Formula & Theory & Remark & Adatom energy at the step bottom relative to the terrace [eV] \\
\hline
Cu/Cu(111), single adatom at a B-type step with alternating Cu and Co edge atoms & DFT (PBEsol) & the added element's arrangement is assumed & -0.790 \\